Simulation summary

## ZrSnO4 (space group #119)
rSCAN results
theoretical minimum direct band gap: 4.182 eV